Computed values

formula, case, method, remark, "relative potential energy (reference: substrate at rest, projectile far from the surface) [eV]"
freestanding 1LG, "one impact of a neutral 50 eV Ar atom, θi = 75° from the normal, impact parameters b1 = 1.77 Å and b2 = 1.39 Å (both top-layer C), Ts = 0 K, at F_max on the projectile", PBEsol on r²SCAN geometries, "not checked against measurements; one trajectory, not a mean", 2.87